DFT results

Q: What does LAK on r²SCAN geometries give for an O atom (bonded to 1 In, 2 Ga and 1 Zn; 2.89 Å from the defect) at interstitial H (charge -1; as a hydroxyl; nearest metals Ga at 2.3 Å, Zn at 2.4 Å, In at 2.6 Å, Zn at 2.9 Å and In at 3.0 Å) in amorphous InGaZnO4 of low density (4.75 g/cm³) (remark: such values missed their lab check; a learned potential made the glass; metals trap two of the electrons, and in HSE06 such forms are almost never as stable as charge +1)?
A: The nuclear quadrupole coupling constant C_Q of ¹⁷O is 2.74 MHz.